Simulation summary

| Crystal | Space group | Case | Functional | E_surf [J/m^2] |
|---|---|---|---|---|
| Ba6Pd2Zn(11-20) surface | P-31m, #162 | 3.9 Å thin film | r2SCAN meta-GGA | 0.45 |
| wurtzite CdTe | P63mc | (10-10) surface, 11.9 Å film | DFT (PBEsol) | 0.24 |
| ZrCu2Ga(110) surface | Fm-3m, #225 | 8.7 Å thin film | SevenNet-0 (machine-learned potential) | 1.24 |
| YCuO3 | Pbcm | (010) surface, 18.2 Å film | HSE06 hybrid DFT | 1.10 |